Ba2InSbSe5 [Cmc21] by derived from perturbation theory for the dielectric response (r2SCAN) => greatest of the three principal refractive indices 2.99, mean Born dynamical charge on In 2.75 e
Hf7N8 [P-1, triclinic] by r²SCAN => V/N 12.2 A^3/atom
Ce2Co2Ge2C [C2/m], (001) surface by r²SCAN => γ_surf 0.91 J/m^2
nickel germanate [Fd-3m, cubic] by r²SCAN (remark: without scattering by spins) => κ_lat along the a axis at 300 K from the phonon Boltzmann equation in r2SCAN 35.89 W/m-K, r2SCAN lattice thermal conductivity κL in the b direction at 300 K from the phonon Boltzmann equation 35.89 W/m-K, lattice thermal conductivity κL in the c direction at 300 K from the phonon BTE with the r2SCAN functional 35.89 W/m-K, average lattice thermal conductivity κL at 300 K without isotope scattering (Boltzmann transport equation, r2SCAN) 37.08 W/m-K, highest principal lattice thermal conductivity (LTC) at 300 K from an r2SCAN phonon BTE calculation 35.89 W/m-K
V2Ta Laves phase (311) [Fd-3m, cubic] by r²SCAN => γ_surf 2.85 J/m^2
LiNbO3-type lithium tantalate by HSE => a-axis lattice thermal conductivity at 300 K (BTE, HSE06) 5.31 W/m-K, lattice thermal conductivity κb at 300 K from HSE06 BTE calculations 5.31 W/m-K, c-axis lattice thermal conductivity at 300 K from the Boltzmann transport equation with HSE06 7.28 W/m-K, phonon mean free path at which the normalized cumulative κL reaches 0.5 (BTE with HSE06, T = 300 K) 17.3 nm, average isotopically pure lattice thermal conductivity at 300 K (BTE, HSE06) 5.98 W/m-K, four-phonon scattering fraction for heat-carrying phonons at 300 K (BTE, HSE06) 7.5 %; vs observed: thermal conductivity = 4.2 W/(m K) (single crystal), thermal conductivity = 4.4 W/(m K) (298 K)
AlTa2O6 [Cmmm], gap: HSE06, wavelength: 589, thickness: 500 by r2SCAN with independent particles and HSE06's gap, at long wavelengths => static refractive index in the independent-particle approximation 2.434, independent-particle birefringence Δn in the long-wavelength limit 0.511
ordered Zr0.5Ti0.5S3 [Pm, monoclinic] by HSE => calculated minimum direct energy gap 1.50 eV